Compound; Symmetry; System; Theory; Surface energy [J m⁻²]
HfNb2Mo; Immm, #71; (114) surface; r²SCAN; 2.50
Ag3SnTe3; P21/c, #14; (010) surface; r²SCAN+rVV10; 0.27